{"compound": "Ge2HfO8Zr", "space_group": "I-4", "method": "DFT-LDA", "calculated minimum vertical band gap [eV]": 3.897}
{"compound": "cubic perovskite cesium cadmium fluoride", "space_group": "Pm-3m", "method": "DFT (PBEsol)", "electron effective mass [m_e]": 0.40}